First-principles data

Within HSE06 ΔSCF on r2SCAN geometries, the metal atom (of those within 4 Å) whose 1s level changes most at an O vacancy (charge +2) in amorphous phase of In-Ga-Zn-O with 5:1:6 cation stoichiometry (remark: not checked against measurements; a learned potential made the glass; some sites include a lasting rearrangement of the glass) is found to have a 1-standard-deviation spread of the Zn 2p XPS chemical shift over the 14 sites at which that atom is zinc of 0.39 eV.